Calculated properties

Compound, Space group, Method, Remark, Result
BeCd₃Te₃S, Cm, PET-MAD-S 1.6 (machine-learned potential), -, VRH shear modulus G 19.50 GPa; modulus of elasticity (Hill average) 51.39 GPa; isotropic Poisson ratio (VRH) 0.318; longitudinal wave velocity of the polycrystalline aggregate 3.651 km s⁻¹; polycrystalline shear wave velocity 1.886 km s⁻¹; Debye temperature from elastic constants 205.0 K
Ti₂AgAl₃, Cmmm, EAM (force field), doubtful: it relaxed to a cell whose proportions differ from the given one's by over 8%, VRH shear modulus G 20.73 GPa; modulus of elasticity (Hill average) 56.56 GPa; isotropic Poisson ratio (VRH) 0.364; longitudinal wave velocity of the polycrystalline aggregate 4.635 km s⁻¹; polycrystalline shear wave velocity 2.140 km s⁻¹; Debye temperature from elastic constants 277.0 K
RbVOBr₂Cl₂, C2, SOGGA, -, "VRH shear modulus G 3.87 GPa; modulus of elasticity (Hill average) 9.74 GPa; highest zone-center phonon frequency of the computed cell 1040 cm⁻¹; energy of mixing ΔE_mix (reference states: RbVOBr₄ and RbVOCl₄, both in space group C2) 3.470 meV per atom; isotropic Poisson ratio (VRH) 0.261; longitudinal wave velocity of the polycrystalline aggregate 1.886 km s⁻¹"
SrCaZn₂Si₂, P3̄m1, MACE-MPA-0 (machine-learned potential), -, VRH shear modulus G 31.94 GPa; modulus of elasticity (Hill average) 77.43 GPa; elastic stiffness constant C11 121.4 GPa; elastic stiffness constant C12 25.38 GPa; elastic stiffness constant C13 30.03 GPa; elastic stiffness constant C33 41.44 GPa